Calculated properties

compound; case; method; remark; R(Ge-Si) in the transition-state geometry, new bond [Å]; R(H-Si) in the transition-state geometry, new bond [Å]; R(Ge-H) in the transition-state geometry, bond broken [Å]; lower bound on the imaginary mode frequency at the first-order saddle point [cm^-1]
clean vicinal Si(001)-2×1 with rebonded SB steps; reaction GeH4(g) → GeH3* + H* (dissociative adsorption) at two neighbouring rebonded atoms at a step's foot (bare Si and bare Si), 4.73 nm² simulation cell; r2SCAN+rVV10; the steps were kept buckled, though a level form with spins is lower in some methods; 3.21; 1.74; 1.72; 86